Simulation summary

Ga₂In₆Se₇S in P3m1, Inᵢ⁰, 48 atoms per supercell / r²SCAN+D3(BJ) / largest host-atom relaxation distance: 0.402 Å
Ga₂La₆NO in Fm3̄m, Laᵢ⁰, 30 atoms per supercell / r2SCAN meta-GGA / largest host-atom relaxation distance: 1.171 Å
Hf₂LaNaO₆ in Imm2, Fᵢ⁰, 30 atoms per supercell / HSE06 hybrid DFT / largest host-atom relaxation distance: 0.836 Å
Co₃LuB₂ in P6/mmm, Hᵢ⁰, 36 atoms per supercell / r2SCAN meta-GGA / largest host-atom relaxation distance: 0.486 Å
Mg₅P₈ in C2/m, v(P)⁰ (site 3 of 3), 26 atoms per supercell / r2SCAN meta-GGA / largest host-atom relaxation distance: 0.257 Å
La6SnO12 in R-3, neutral O interstitial, 38-atom cell / GGA-PBEsol / largest host-atom relaxation distance: 0.232 Å
TiCoInSe₃ in P2₁/m, Inᵢ⁰, 36 atoms per supercell / GGA-PBEsol / largest host-atom relaxation distance: 0.439 Å
VMn₂PO₇ in Cm, neutral vanadium self-interstitial, 33 atoms per supercell / HSE06 hybrid DFT / largest host-atom relaxation distance: 0.915 Å
Y2PtSi in Amm2, neutral Si vacancy, 24-atom cell / r2SCAN meta-GGA / largest host-atom relaxation distance: 0.105 Å
GaRuSr₄O₈ in Cmmm, v(O)⁰ (next to 1 Ga), 28 atoms per supercell / GGA-PBEsol (remark: not the ground state) / largest host-atom relaxation distance: 0.309 Å
MnAcOTe₂ in C2/m, Arᵢ⁰, 30 atoms per supercell / r2SCAN meta-GGA (remark: not the ground state) / largest host-atom relaxation distance: 0.811 Å
V5Co in Cmmm, neutral C interstitial, 36-atom cell / r2SCAN meta-GGA / largest host-atom relaxation distance: 0.356 Å
PtCa₂Sr in Pnma, Caᵢ⁰, 32 atoms per supercell / r2SCAN meta-GGA / largest host-atom relaxation distance: 1.311 Å
La₄CaSe₅ in I4/m, Caᵢ⁰, 30 atoms per supercell / r2SCAN meta-GGA / largest host-atom relaxation distance: 0.486 Å
Ca2RhPdN in P4/mmm, neutral Ca-on-Pd antisite, 40-atom cell / r2SCAN meta-GGA / largest host-atom relaxation distance: 0.225 Å
PdSc₃O in Cmcm, v(Sc)⁰ (15-fold site), 30 atoms per supercell / r2SCAN meta-GGA / largest host-atom relaxation distance: 0.215 Å
ordered Ba₀.₅Ca₀.₅Au₅ in Pmmm, Oᵢ⁰, 24 atoms per supercell / r2SCAN meta-GGA / largest host-atom relaxation distance: 0.223 Å
ordered IrGa₀.₇₅Al₀.₂₅ in P4/mmm, Heᵢ⁰, 32 atoms per supercell / r2SCAN meta-GGA / largest host-atom relaxation distance: 0.767 Å
La₅CSe₄ in I4, Laᵢ⁰, 40 atoms per supercell / r2SCAN meta-GGA / largest host-atom relaxation distance: 0.948 Å
CdZn3O4 in P21, neutral Cd interstitial, 32-atom cell / r2SCAN meta-GGA / largest host-atom relaxation distance: 1.453 Å
GaNbMg₁₄ in P6̄m2, Oᵢ⁰, 32 atoms per supercell / r2SCAN meta-GGA / largest host-atom relaxation distance: 0.107 Å
Sc3P in Pnma, neutral Sc vacancy (14-fold site), 32-atom cell / r2SCAN meta-GGA / largest host-atom relaxation distance: 0.261 Å
Sc₅Y₃N₈ in C2/m, Cuᵢ⁰, 32 atoms per supercell / r2SCAN meta-GGA / largest host-atom relaxation distance: 0.439 Å
Pb₂CaTe₃ in P3̄m1, Heᵢ⁰, 24 atoms per supercell / r2SCAN meta-GGA / largest host-atom relaxation distance: 0.093 Å
Zr₅CSb₃ in P6₃/mcm, Oᵢ⁰, 36 atoms per supercell / r2SCAN meta-GGA / largest host-atom relaxation distance: 0.306 Å
Cu2In in Cmcm, neutral O interstitial, 36-atom cell / r2SCAN meta-GGA / largest host-atom relaxation distance: 0.246 Å
Si₃CGe₂ in Cm, v(Si)⁰ (site 1 of 3), 36 atoms per supercell / r2SCAN meta-GGA / largest host-atom relaxation distance: 0.442 Å
VOF (vanadium(III) oxyfluoride) in P4₁2₁2, Liᵢ⁰, 24 atoms per supercell / r2SCAN meta-GGA / largest host-atom relaxation distance: 0.182 Å
Ga₄Mg₂Ca₃ in C2/m, Hᵢ⁰, 27 atoms per supercell / GGA-PBEsol / largest host-atom relaxation distance: 0.231 Å
MnLiKCl₆ in P312, Oᵢ⁰, 27 atoms per supercell / r2SCAN meta-GGA / largest host-atom relaxation distance: 0.073 Å
SnGa₂La₂ in P4/mbm, v(Ga)⁰, 30 atoms per supercell / r2SCAN meta-GGA / largest host-atom relaxation distance: 0.100 Å
ZnPb₅S₅Te in P1, Hᵢ⁰, 24 atoms per supercell / r2SCAN meta-GGA / largest host-atom relaxation distance: 0.373 Å